| compound | case | functional | remark | result |
|---|---|---|---|---|
| molecular O2 interstitial defect in a-InGaZnO4 | void-adjacent site, q = 0 geometry: triplet O2, d(O–In) = 2.62 Å, no metal bond on the second O | hybrid DFT (HSE06) | a learned potential made the glass; not checked against measurements, and a related check on crystals missed; one site in one model; includes a lasting rearrangement of the glass | effective correlation energy U -0.09 eV |
| H/GaN(0001) | neutral Mg atom on Ga's site, three out of four top-layer atoms carry H, 1.05 nm² simulation cell | r2SCAN+rVV10 | this method missed its lab check; includes a rearrangement of the surface; other bonds change too; the polar slab has an unscreened field | segregation energy from the fifth atomic layer to the top atomic layer (a covered site) (negative if favourable) -0.74 eV |
| isolated slab with 3 metal-atom layers built from bulk P42/nmc Hf0.5Zr0.5O2 in the (101) orientation | bare slab with cations ordered in alternating Hf and Zr planes, Miller indices for a 3.6 × 3.6 × 5.2 Å cell | r2SCAN on r2SCAN+rVV10 geometries | not checked against measurements | E(parent bulk) − E(monoclinic P21/c bulk) 114.1 meV per cation |
| reaction of MoCl4 vapor with 2 equiv of H2 gas yielding solid molybdenum and 4 equiv of HCl gas | - | r2SCAN+rVV10//rev-vdW-DF2 | this method missed its lab check, putting depositions too far uphill | ΔEel for the reaction 0.83 eV; ΔG at 200 °C with each gas at 1 bar 0.26 eV; ΔG at 300 °C with each gas at 1 bar 0.14 eV; ΔG at 400 °C with each gas at 1 bar 0.01 eV |